{"formula": "LuWN₃", "sg": "No. 40", "xc": "DFT-PBEsol", "lowest q = 0 optical phonon frequency ν_opt (minus sign if imaginary) [cm^-1]": 68.28, "one-third of the trace of the high-frequency dielectric tensor": 7.860, "long-wavelength refractive index n∞ averaged over polarisation directions": 2.804}
{"formula": "Au3Cu2In", "sg": "P-6m2", "xc": "DFT-PBEsol", "lowest q = 0 optical phonon frequency ν_opt (minus sign if imaginary) [cm^-1]": 35.76}
{"formula": "rock-salt tin monophosphide", "xc": "DFT (LDA)", "mean atomic volume [Å^3/atom]": 20.5}
{"formula": "Ca2YS3", "sg": "P-3m1", "xc": "hybrid DFT (HSE06)", "lowest q = 0 optical phonon frequency ν_opt (minus sign if imaginary) [cm^-1]": 119.8}